low-density amorphous InGaZnO4 (5.24 g/cm³), In atom (bonded to 6 O; 3.64 Å from the defect) at an O vacancy with one H 3.1 Å away (charge -1; as H on metal; the missing O was bonded to 1 In, 2 Ga and 1 Zn; the metals nearest to the vacant site are Zn at 1.6 Å, In at 2.0 Å, Ga at 2.3 Å, In at 3.2 Å and Ga at 3.4 Å)
functional: r2SCAN
remark: such values missed their lab check, which had only other elements; a learned potential made the glass; it may ionize in a larger cell; metals trap two of the electrons, and in HSE06 such forms are almost never as stable as charge +1
quadrupole coupling constant C_Q of ¹¹⁵In: 269 MHz
asymmetry ηQ of the quadrupole coupling tensor: 0.74

amorphous indium gallium zinc oxide with an atomic ratio of In:Ga:Zn = 2:3:1, In atom (with a share of the trapped electrons; neighbours O at 2.07, 2.12 and 2.17 Å; nearest metal In at 2.77 Å; 1.47 Å from the defect) at an O vacancy with one H 2.6 Å away (charge -1; as H on metal; the missing O was bonded to 3 In; the metals nearest to the vacant site are In at 1.5 Å, In at 2.0 Å, In at 2.3 Å, Ga at 3.1 Å and Zn at 3.2 Å)
functional: HSE06 on r2SCAN geometries
remark: such values missed their lab check, which had only other elements; a learned potential made the glass; metals trap two of the electrons, and in HSE06 such forms are almost never as stable as charge +1
quadrupole coupling constant C_Q of ¹¹⁵In: -232 MHz
asymmetry ηQ of the quadrupole coupling tensor: 0.28

amorphous indium zinc oxide with an atomic In:Zn ratio of 2:1, In atom (bonded to 5 O; to 6 O without the defect; 3.80 Å from the defect) at interstitial H (charge -1; as a hydroxyl; nearest metals Zn at 2.5 Å, In at 2.6 Å, In at 2.6 Å, Zn at 2.7 Å and In at 2.9 Å)
functional: HSE06 on r2SCAN geometries
remark: such values missed their lab check, which had only other elements; a learned potential made the glass; it may ionize in a larger cell; metals trap two of the electrons, and in HSE06 such forms are almost never as stable as charge +1; includes a lasting rearrangement of the glass
quadrupole coupling constant C_Q of ¹¹⁵In: 193 MHz

amorphous indium zinc oxide with an atomic In:Zn ratio of 1:2, In atom (bonded to 4 O and 1 H; to 5 O without the defect; 1.83 Å from the defect) at interstitial H (charge -1; as H on metal; nearest metals Zn at 1.6 Å, In at 1.8 Å, Zn at 2.3 Å, Zn at 3.3 Å and In at 3.4 Å)
functional: HSE06 on r2SCAN geometries
remark: such values missed their lab check, which had only other elements; a learned potential made the glass; usually not the lowest form at this charge
quadrupole coupling constant C_Q of ¹¹⁵In: -205 MHz